First-principles data

Crystal	Symmetry	Case	Method	Remark	Result
Cu2SnS3	Cc	-	optB88-vdW	-	computed gap between filled and empty levels 0.022 eV
TaNb4Ge3	I4/mcm	-	DFT (PBEsol)	-	density of states within about 0.4 eV of the Fermi level 0.539 states/eV per atom; shear modulus (Hill average) 106.4 GPa; Young's modulus (Hill average) 270.5 GPa; elastic constant C11 385.0 GPa; elastic constant C12 127.1 GPa; elastic constant C13 105.9 GPa
Y3Pd2	R-3	point defect Pd_i^×, 30-atom simulation cell	DFT (PBEsol)	-	density of states within about 0.4 eV of the Fermi level 0.906 states/eV per atom
ZrNi4P2	P4_2/mnm	point defect V_Zr^×, 28-atom simulation cell	PBEsol+DMFT	-	largest lasting moment of a d shell in the paramagnet 0.082 μB; largest instantaneous moment of a d shell 1.007 μB
MgYZn(10-10) surface	P-62m	6.4 Å thick film	vdW-DF3-opt2	-	density of states within about 0.2 eV of the Fermi level 1.153 states/eV per atom
La4CuZn(110) surface	P4/mmm	7.9 Å thick film	r2SCAN+SOC	-	density of states within about 0.2 eV of the Fermi level 1.008 states/eV per atom
Sr2Mg4SnGe3	C222	point defect Ca_Sr, sublattice concentration 1/6	r2SCAN meta-GGA	-	lattice constant a 6.479 Å; lattice constant b 6.508 Å; lattice constant c 11.49 Å; mean distance from the doped site to its 16 nearest neighbours 3.573 Å; change in volume per atom -0.748 %
Ba6Pt2Au(10-10) surface	P-31m	20.5 Å thick film	DFT (PBEsol)	-	work function 2.36 eV
Ti3Ni4	R-3	point defect Li_Ti, sublattice concentration 1/12	r2SCAN+rVV10	-	density of states within about 0.4 eV of the Fermi level 0.769 states/eV per atom
CsZnInCl6	P312	-	PET-OMat-S (machine-learned potential)	without LO-TO splitting	top optical phonon 258 cm-1
Ti3PdAl2(100) surface	Cmmm	5.7 Å thick film	r2SCAN meta-GGA	-	work function 3.92 eV
Co4Ni3	P63/m	-	DFT (PBEsol)	-	energy of formation -0.01 eV/atom
Sr2OBr2	Ibam	point defect P_O, sublattice concentration 1/6	r2SCAN+D3(BJ)	doubtful: differences from other cells or methods may come from unequal k-meshes, smearings or other settings	largest spin moment on one atom 0.634 μB
CuZn2GaTe4	I-42m	point defect Br_Te, sublattice concentration 1/16	HSE06 hybrid DFT	-	computed widest gap near the Fermi level 0.994 eV; computed gap between filled and empty levels 0.000 eV
AgNCO	P2_1/m	point defect As_O, sublattice concentration 1/8	N12	doubtful: it includes the strain energy of another functional's geometry	substitution energy 1.72 eV
FePtCu2(100) surface	I-4m2	7.4 Å thick film	HSE03	-	density of states within about 0.2 eV of the Fermi level 0.293 states/eV per atom; spin polarisation near the Fermi level -12.65 %; largest spin moment on one atom 3.524 μB
MgZn2N2(10-11) surface	P-3m1	10.2 Å thick film	DFT (PBEsol)	-	surface energy 1.07 J/m2
CsTiTe2	C2/c	-	HSE06 hybrid DFT	-	shear modulus (Hill average) 5.48 GPa; Young's modulus (Hill average) 14.09 GPa; largest spin moment on one atom 1.000 μB; Poisson's ratio (Hill average) 0.284; longitudinal speed of sound in a polycrystal 2.087 km/s; transverse speed of sound in a polycrystal 1.146 km/s
RhAuP2O8	C2/m	-	DFT (PBEsol)	-	density of states within about 0.4 eV of the Fermi level 0.444 states/eV per atom
MoO2(111) surface	Fm-3m	8.5 Å thick film	HISS	-	ionization energy 6.97 eV
V3CrRh20	Fmm2	-	r2SCAN meta-GGA	-	volume 13.5 Å³/atom
Ti2WMoC3	P1	Cr substituting for Ti (site 2 of 2), 1 in 8	BEEF-vdW	-	density of states within about 0.4 eV of the Fermi level 0.395 states/eV per atom
Y3NiSn5(10-10) surface	P-62m	19.9 Å thick film	MACE-MPA-0 (machine-learned potential)	-	surface energy 0.64 J/m2
γ-MoC	-	point defect Au_Mo, sublattice concentration 1/18	r2SCAN+SOC	doubtful: it includes the strain energy of another functional's geometry	substitution energy 5.09 eV